{"compound": "B-substituted 3C-SiC (F-43m, 0.926% of the Si sublattice, dopant concentration 4.5×10²⁰ cm⁻³)", "system": "periodic array of neutral dopants, at the undoped r2SCAN lattice, no spin-orbit coupling", "method": "TASK on r²SCAN geometries", "remark": "the same calculation in HSE06 missed its lab check", "calculated doping-induced band gap change between the host-like band edges [eV]": -0.035}
{"compound": "2H-WS2 (P63/mmc) with a substitutional Nb_W density of 3.7×10²⁰ cm⁻³ (2% of the W sublattice)", "system": "bulk layered crystal, periodic array of neutral dopants, at the undoped r2SCAN+rVV10 lattice, no spin-orbit coupling", "method": "LAK on r²SCAN+rVV10 geometries", "remark": "the same calculation in HSE06 missed its lab check", "calculated doping-induced band gap change between the host-like band edges [eV]": -0.028}
{"compound": "GaAs (F-43m) with Cd replacing 1.56% of the Ga atoms (3.4×10²⁰ cm⁻³)", "system": "periodic array of neutral dopants, at the undoped r2SCAN lattice, no spin-orbit coupling", "method": "r2SCAN", "remark": "the same calculation in HSE06 missed its lab check", "calculated doping-induced band gap change between the host-like band edges [eV]": -0.043}
{"compound": "Sn-doped β-Ga2O3 (C2/m, 2.5% of Ga sites substituted, 9.5×10²⁰ cm⁻³)", "system": "periodic array of neutral dopants, site beside 6 O, at the undoped r2SCAN lattice, no spin-orbit coupling", "method": "HSE06 on r²SCAN geometries", "remark": "this method missed its lab check", "calculated doping-induced band gap change between the host-like band edges [eV]": -0.163}
{"compound": "C-doped Ge (Fd-3m, 3.4×10²⁰ cm⁻³, 0.781 at.% substitutional C)", "system": "periodic array of neutral dopants, at the undoped r2SCAN lattice, no spin-orbit coupling, conduction band edge taken at L", "method": "r2SCAN", "remark": "the same calculation in HSE06 missed its lab check; other states lie between the host-like edges; the band edge that is followed isn't the host's outermost in this method", "calculated doping-induced band gap change between the host-like band edges [eV]": -0.048}
{"compound": "Ge (Fd-3m) with Si on 0.781% of the Ge sites (3.4×10²⁰ cm⁻³)", "system": "periodic array of neutral dopants, at the undoped r2SCAN lattice, no spin-orbit coupling, conduction band edge taken at L", "method": "LAK on r²SCAN geometries", "remark": "the same calculation in HSE06 missed its lab check", "calculated doping-induced band gap change between the host-like band edges [eV]": 0.006}
{"compound": "ZnO (P63mc) with B on 6.25% of the Zn sites (2.6×10²¹ cm⁻³)", "system": "periodic array of neutral dopants, at the undoped r2SCAN lattice, no spin-orbit coupling", "method": "r2SCAN", "remark": "the same calculation in HSE06 missed its lab check", "calculated doping-induced band gap change between the host-like band edges [eV]": -0.194}
{"compound": "3C-SiC (F-43m) with In on 3.12% of the C sites (1.5×10²¹ cm⁻³)", "system": "periodic array of neutral dopants, at the undoped r2SCAN lattice, no spin-orbit coupling", "method": "r2SCAN", "remark": "not checked against measurements", "calculated doping-induced band gap change between the host-like band edges [eV]": 0.323}